DFT results

1. Ru2ZrHfSb2 [P-4m2, tetragonal], +2.4% uniaxial strain parallel to [110]: LAK density of electronic states g(E) within roughly 0.2 eV on either side of the Fermi level 1.282 states/eV per atom, elastic strain energy 5.456 meV/atom, applied uniaxial stress (σ > 0 for tension) 3.360 GPa